Within PBEsol on rescaled RPBE geometries, Br at a vacancy trap site in Co (space group Fm-3m, no. 225) (FM order, 12 Co around Br, vacancy creation included, Br from HBr decomposition with H2 evolution) (remark: not checked against measurements) is found to have a solution energy without ZPE correction of 2.91 eV and a ZPE-corrected solution energy (ZPE from RPBE) of 2.90 eV. Within HSE06 hybrid DFT, Sn_Ga with added F near the a-HfO2/a-InGaZnO4 interface (in the amorphous InGaZnO4, 6.2 Å away from interface 1) (remark: one site in one model; shallow levels aren't counted) is found to have an equilibrium charge state over the entire bandgap of amorphous InGaZnO4 of 0.00 e. Within r2SCAN meta-GGA, an O atom (bonded to 2 Ga and 1 Zn; 3.07 Å from the defect) at interstitial H (charge -1; as a hydroxyl; nearest metals Ga at 2.3 Å, Zn at 2.4 Å, Ga at 2.5 Å, Ga at 2.5 Å and Zn at 2.7 Å) in amorphous gallium zinc oxide with an atomic Ga:Zn ratio of 2:1 (remark: such values missed their lab check; a learned potential made the glass; metals trap two of the electrons; includes a lasting rearrangement of the glass) is found to have a ¹⁷O QCC (C_Q) of 5.55 MHz and an EFG asymmetry parameter η of 0.20. the gas-phase dissociative electron attachment e⁻ + NbCl5(NHMe2) → NbCl4(NHMe2)⁻ + Cl was studied in r²SCAN-D4//ωB97X-D3(BJ) (remark: not checked against measurements), where its reaction threshold energy from thermochemistry at 0 K equals 1.07 eV. Mg_{Si}-Ti_{Si} in β-Si3N4 (charge -1, spin 1/2, about C1 symmetry, nucleus: Si with 4 N at 1.72 to 1.74 Å, 1.74 Å from the atom with the most spin, the higher in isotropic coupling's size of 2 such) was studied in r²SCAN on HSE06 geometries (remark: the isotropic part lacks core polarization), where its ²⁹Si a_iso equals 27.9 MHz and its b(²⁹Si) (A∥ = a + 2b) equals 0.22 MHz. Within rev-vdW-DF2, the band of the symmetric C-H stretch of CH2 bonded to C and Zn (one mode per cell) at the reacting site after the step ZnEt2 → ZnEt* + Et* on clean Ru(0001) (supercell cross-section 1.0 nm²) (remark: not checked against measurements; the product may have lower forms) is found to have an infrared band strength per cell for out-of-plane polarisation of 4.1 km/mol. Within PBEsol ΔSCF on r²SCAN+rVV10 geometries, a surface Hf atom (bonded to 6 O, and to F of the adsorbate; 1.3 Å below the adsorbate-free surface's top heavy atom; one of 2 alike) beside intact adsorbed BF3 on HfO2(-111) (monoclinic, clean surface) (surface coverage 0.76 nm⁻²) (remark: its lab check passed, but had no case like this; less sure for a transition metal in a compound) is found to have a XPS chemical shift of Hf 4f7/2 from the substrate component of 0.23 eV. Within rev-vdW-DF2, Co(acac)2 adsorbed on Co/Si-terminated CoSi(100) precovered with 10.2 H per nm² (1.56 nm² cell, acac: acetylacetonate) is found to have a d(Co_ads–Si_surf), shortest of 2.32 angstrom, a d(O_ads–Co_surf), shortest of 2.15 angstrom, a d(C_ads–Co_surf), shortest of 2.17 angstrom, a largest C-C bond length inside the adsorbate of 1.51 angstrom, a longest Co-O bond length in the adsorbate of 1.89 angstrom and a longest C-O bond length in the adsorbate of 1.31 angstrom. A Cl atom (bonded to Si of the surface) of reacted SiH2Cl2 (split into ClH2Si (on C and Si) and Cl (on Si)) on clean (11-20) surface of the 4H polytype of SiC (surface coverage 0.93 nm⁻²) was studied in r²SCAN ΔSCF on r²SCAN+rVV10 geometries (remark: its lab check passed, but had no case like this; other products may be lower), where its Cl 2p3/2 core-level binding energy (CLBE, from the surface's pre-adsorption vacuum level, aligned to one measured peak) equals 204.26 eV. Cr on B's site in BN (space group F-43m) (charge -2, spin 5/2, about Td symmetry, nucleus: B with 4 N at 1.55 to 1.57 Å, 3.61 Å from the atom with the most spin, mean of 6 alike) was studied in PBEsol on HSE06 geometries, where its isotropic component of the boron-11 hyperfine interaction equals -0.10 MHz, its ¹¹B anisotropic hyperfine constant b (A∥ = a + 2b) equals 0.44 MHz, its ¹¹B quadrupolar coupling constant C_Q equals -0.22 MHz and its Voronoi spin population of the atom equals 0.007 electrons. Within ωB97M-V//ωB97X-D3(BJ), gaseous W(CO)5(PMe3) (name: pentacarbonyl(trimethylphosphine)tungsten) (remark: not checked against measurements; more diffuse functions might bind the anion more) is found to have an EA_adiab of 0.01 eV and an anion vertical detachment energy of 0.09 eV. Na on Sn's site next to interstitial H in α-SnO (space group P4/nmm) (charge 0, atom: Sn with 3 O at 2.11 to 2.20 Å, 3.7 Å from the defect) was studied in HSE06 ΔSCF on r²SCAN geometries (remark: such values missed their lab check, which had only other elements), where its Sn 3d binding energy shift with respect to the pristine bulk equals 0.04 eV.